Simulation summary

Within DFT-PBEsol, Ni3Ir2CoSi6 in P4mm is found to have a density of electronic states g(E) within roughly 0.4 eV on either side of the Fermi level of 0.518 states/eV per atom.
Ni3Ir2PtCu9 in Cm was studied in DFT-PBEsol, where its density of electronic states g(E) within roughly 0.4 eV on either side of the Fermi level equals 0.787 states/eV per atom, its spin polarization near the Fermi level equals -17.16 % and its largest local magnetic moment (spin contribution) equals 0.423 Bohr magnetons.
Within AM05, AlBaAsPO8 in P3m1 (shear strain of +1.8% between the [1-100] and [0001] directions) is found to have a density of electronic states g(E) within roughly 0.4 eV on either side of the Fermi level of 0.528 states/eV per atom.
Within DFT-PBEsol, Mg2Sc2Pd3Pt9 in Cm (Cm order with 33% unlike pairs) is found to have a density of electronic states g(E) within roughly 0.4 eV on either side of the Fermi level of 0.750 states/eV per atom and an E − E(I4/mmm ordering) of 4.808 meV/atom.
Pd5Co3 in P2/m was studied in DFT-r2SCAN (remark: not the ground state), where its density of electronic states g(E) within roughly 0.4 eV on either side of the Fermi level equals 0.931 states/eV per atom and its largest local magnetic moment (spin contribution) equals 2.298 Bohr magnetons.
ordered Ga1.75Al0.25PBi in R3m was studied in BEEF-vdW, where its density of electronic states g(E) within roughly 0.4 eV on either side of the Fermi level equals 0.141 states/eV per atom.
Within DFT-HSE06, nickel bromide in Pa-3 (remark: not the ground state; doubtful) is found to have a density of electronic states g(E) within roughly 0.4 eV on either side of the Fermi level of 0.661 states/eV per atom.
Al4Ni in P3121 was studied in BEEF-vdW, where its density of electronic states g(E) within roughly 0.4 eV on either side of the Fermi level equals 0.356 states/eV per atom.
Within GAM, Zn2Ni9Fe in P4/mmm ((001) in-plane biaxial strain of -3%, no out-of-plane cell relaxation) is found to have a density of electronic states g(E) within roughly 0.4 eV on either side of the Fermi level of 0.946 states/eV per atom, a spin polarization near the Fermi level of -51.63 % and a largest local magnetic moment (spin contribution) of 2.896 Bohr magnetons.
Within DFT-HSE06, ordered Zr5Mo0.5W0.5 in P-1 is found to have a density of electronic states g(E) within roughly 0.4 eV on either side of the Fermi level of 1.008 states/eV per atom.
Within DFT-HSE06, Hf3Zr2TiPd6 in Cmm2 is found to have a density of electronic states g(E) within roughly 0.4 eV on either side of the Fermi level of 0.634 states/eV per atom.
Within vdW-DF-cx, Y3MgLi2S6 in C2/m is found to have a density of electronic states g(E) within roughly 0.4 eV on either side of the Fermi level of 0.223 states/eV per atom.
Within DFT-PBEsol, Sn3Cu7Pd2 in Imm2 is found to have a density of electronic states g(E) within roughly 0.4 eV on either side of the Fermi level of 0.317 states/eV per atom.
Within OFR2, TaTi3Se6Te2 in P-6m2 (on the lattice of TaMo3Se6Te2) is found to have a density of electronic states g(E) within roughly 0.4 eV on either side of the Fermi level of 0.530 states/eV per atom.
Ba3FeTa2O9 in P-3m1 (+3% biaxial strain in the (0001) plane, other dimensions held) was studied in DFT-r2SCAN (remark: doubtful: the run may have ended in a false, metastable or unconverged electronic or spin state), where its density of electronic states g(E) within roughly 0.4 eV on either side of the Fermi level equals 0.235 states/eV per atom and its spin polarization near the Fermi level equals -100 %.
molybdenum dioxide in Pa-3 was studied in DFT-PBEsol, where its density of electronic states g(E) within roughly 0.4 eV on either side of the Fermi level equals 0.486 states/eV per atom, its spin polarization near the Fermi level equals 23.89 %, its Voigt–Reuss–Hill shear modulus equals 112.6 GPa, its Young's modulus E in the Hill approximation equals 296.0 GPa, its C11 equals 405.6 GPa and its C12 equals 196.4 GPa.